Computed values

## fluorinated monoclinic HfO2(-111), with 18.3 F per nm², surface Hf atom (bonded to 3 O and 4 F, and to S of the adsorbate; 2.1 Å below the adsorbate-free surface's top heavy atom) beside intact adsorbed MeSH, coverage 0.76 per nm²
r2SCAN ΔSCF on r2SCAN+rVV10 geometries results
remark: its lab check passed, but had no case like this; the surface is metastable, as it has a lower form; a bond of the surface opens; less sure for a transition metal in a compound
Hf 4f7/2 relative binding energy (substrate line set to zero): 0.87 eV
Hf 4f7/2 initial-state shift vs. the substrate line: 0.77 eV
core-hole screening contribution to the Hf 4f7/2 BE shift relative to the substrate signal: 0.10 eV